Sr2Mn3O8 in R-3m was studied in DFT-r2SCAN (remark: the magnetic order is undecided), where its site magnetic moment (max.) equals 2.56 μ_B, its magnetization equals 0.00 T and its energy gain of the FM state over the most stable alternative spin configuration equals 0.0 meV per magnetic atom.

YMnIr in Pnma was studied in r²SCAN+rVV10, where its site magnetic moment (max.) equals 3.84 μ_B, its magnetization equals 0.00 T, its absolute DOS spin polarization at E_F equals 0.00 % and its energy gain of the FM state over the most stable alternative spin configuration equals -250 meV per magnetic atom.